First-principles data

| Formula | System | Method | Remark | Ionization energy [eV] |
|---|---|---|---|---|
| GeO | sheet | HSE06@PBE | - | 6.39 |
| MoSeTe | sheet | DFT (PBEsol) | doubtful | 4.26 |